vdW-DF3-opt2 gives Zr8In4GaSn3 intermetallic in I4/mmm (remark: doubtful: it includes the strain energy of another functional's geometry) a formation energy of -0.41 eV per atom. PET-OMat-S (machine-learned potential) gives aluminum cobalt nickel carbide (AlCoNi2C) in P4/mmm a formation energy of -0.21 eV per atom. r2SCAN gives Bi1 In5 P2 Sb2 in R3m a formation energy of -0.19 eV per atom. PBEsol gives Au2 Bi2 Sb1 Sn1 in Cm a formation energy of -0.05 eV per atom. r2SCAN+D3(BJ) predicts that LuZrSi2 in Amm2 has a formation energy of -0.94 eV per atom. PBEsol+D3 predicts that rubidium magnesium mercury fluoride (Rb2MgHgF6) in Fm-3m has a formation energy of -2.69 eV per atom. rVV10 gives C1 F1 N1 in P4/nmm a formation energy of -0.12 eV per atom. SevenNet-0+D3(BJ) (machine-learned potential) gives monoclinic NaHO in P21/m a formation energy of -1.44 eV per atom. Measurements on NaHO (Cmcm) find a formation enthalpy of -425.8 kJ/mol (298 K). SevenNet-l3i5 (machine-learned potential) predicts that Na6 Nb1 P1 S8 in P-4m2 has a formation energy of -0.98 eV per atom. WC gives cadmium mercury zinc telluride (Cd2HgZnTe4) in Cm (remark: doubtful: it includes the strain energy of another functional's geometry) a formation energy of -0.21 eV per atom. PBEsol gives Sc2RuPt in Fm-3m a formation energy of -0.94 eV per atom. r2SCAN gives magnesium cerium nickel phosphide (MgCeNi2P2) in P-3m1 a formation energy of -0.97 eV per atom. PBEsol predicts that Mo3Ni5 intermetallic in Pmm2 has a formation energy of 0.03 eV per atom. HSE06 gives Ca1 Po4 Tl2 in I4/mmm (remark: doubtful: it includes the strain energy of another functional's geometry) a formation energy of -0.45 eV per atom. PET-OMat-S+D3(BJ) (machine-learned potential) predicts that K2SiBr6 in I4/m has a formation energy of -1.45 eV per atom. HSE06 predicts that strontium palladium silicide (SrPd2Si2) in P4/nmm has a formation energy of -0.78 eV per atom.